DFT results

MACE-MPA-0 (machine-learned potential) run on Co12Mn2MoV in Imm2 finished: formation enthalpy = -0.01 eV per atom
HSE12 run on In2Te5(II) in C2/c, sheet, 2 layers finished: calculated E_g = 1.65 eV
r2SCAN meta-GGA run on CuMnPt12Ta2 in I4/mmm finished: D_calc = 19.25 g/cm^3, average nearest-neighbor distance = 2.755 angstrom, cell length a = 5.591 angstrom, c = 15.57 angstrom, average bond length from Mn to its 12 closest atoms = 2.792 angstrom, average bond length from Cu to its 12 closest atoms = 2.785 angstrom
DFT (PBEsol) run on MoO12Y6 in R-3, La-on-Y substitution, 16.7% La finished: calculated largest energy gap near the Fermi level = 2.262 eV, calculated occupied-unoccupied gap = 2.262 eV
MS1 run on Ca2SnO4 in Pbam, In substituting for Ca, 1 in 8 (remark: doubtful: it includes the strain energy of another functional's geometry) finished: substitution energy E_sub = 4.92 eV
HSE06 hybrid DFT run on As2P3Ta5 in P-6m2, S-on-P substitution (site 2 of 2), 1 in 9 (remark: doubtful: it includes the strain energy of another functional's geometry) finished: substitution energy E_sub = 0.08 eV
r2SCAN meta-GGA run on AgCu4Ti in F-43m, neutral Ti vacancy defect, 24-atom cell finished: average outward displacement of the defect's nearest neighbors = 0.010 angstrom, max. displacement of host atoms = 0.021 angstrom
HSE06 hybrid DFT run on monoclinic lanthanum tantalate, Si-on-O substitution (site 4 of 4), 1 in 16 finished: cell length a = 7.935 angstrom, cell length b = 5.800 angstrom, c = 7.682 angstrom, average of the 2 shortest interatomic distances from the doping site = 2.128 angstrom, relative change in volume per atom = 6.707 %
DFT (PBEsol) run on MnPdS2 in R-3m, (11-20) facet, 6.2 Å film finished: work function Φ = 5.10 eV
DFT (PBEsol) run on Ba5Sb4 in Cmce, (001) facet, 4.5 Å film finished: VBM depth below vacuum = 2.67 eV
vdW-DF2 run on Ba3Nb2O9Sr in P-3m1 finished: calculated largest energy gap near the Fermi level = 3.034 eV, calculated occupied-unoccupied gap = 3.034 eV
r2SCAN meta-GGA run on S5Ta in P21/m, ultrathin sheet, 1 layer finished: density of electronic states g(E) within roughly 0.2 eV on either side of the Fermi level = 0.259 states/eV per atom
WC run on CdMg5S6 in C2/m, (010) facet, 5.5 Å film finished: VBM depth below vacuum = 4.10 eV
r2SCAN meta-GGA run on Au4Cu in I4/mmm, (001) facet, 9.7 Å film finished: work function Φ = 5.14 eV
rMS-RPBEl run on Al2Ba3O6 in I4/mmm finished: calculated E_g = 1.90 eV
r2SCAN meta-GGA run on Cu12WZn2 in C2/m finished: D_calc = 9.793 g/cm^3, average nearest-neighbor distance = 2.516 angstrom, cell length a = 4.442 angstrom, cell length b = 7.893 angstrom, c = 10.47 angstrom, β (conventional cell) = 95.71 deg